First-principles data

ordered Ba1.5Sr0.5Si (Pmc2_1, #26), free holes by HSE06 with spin–orbit coupling → S at carrier concentration 1e+18 cm⁻³ and T = 600 K 550 uV/K, S at carrier concentration 1e+19 cm⁻³ and T = 600 K 410 uV/K, S at carrier concentration 1e+20 cm⁻³ and T = 600 K 230 uV/K, S at carrier concentration 1e+21 cm⁻³ and T = 600 K 111 uV/K
Ba2BiSbO6 (R-3), holes by r2SCAN with spin–orbit coupling → S at carrier concentration 1e+18 cm⁻³ and T = 600 K 708 uV/K, S at carrier concentration 1e+19 cm⁻³ and T = 600 K 509 uV/K, S at carrier concentration 1e+20 cm⁻³ and T = 600 K 312 uV/K, S at carrier concentration 1e+21 cm⁻³ and T = 600 K 118 uV/K